Simulation summary

At the PET-OMAD-S (machine-learned potential) level, Li2AlGa2As (P3m1) shows a lowest zone-center optical phonon frequency (negative if imaginary) of 76.65 cm-1.
At the DFT (LDA) level, 2H-WSe2 (P63/mmc) (-3.6% biaxial strain in the (0001) plane) shows a lowest zone-center optical phonon frequency (negative if imaginary) of 27.07 cm-1.